First-principles data

| Crystal | Symmetry | Case | Theory | Remark | ²⁷Al quadrupolar coupling constant [MHz] | net unpaired spin inside the atomic Voronoi polyhedron [electrons] |
|---|---|---|---|---|---|---|
| wurtzite AlN | No. 186 | V_{N} defect, charge 0, spin 1/2, about Cs symmetry, nucleus: Al with 3 N at 1.88 to 1.90 Å, with the most spin | PBEsol on HSE06 geometries | - | 8.47 | 0.165 |
| α-Al2O3 | R-3c | C on Al's site next to a vacancy of Al, charge +1, spin 3/2, about C1 symmetry, nucleus: Al with 6 O at 1.83 to 1.98 Å, 1.87 Å from the atom with the most spin | PBEsol on HSE06 geometries | a state with opposed spins is lower; the ground state is unsure | -2.50 | -0.004 |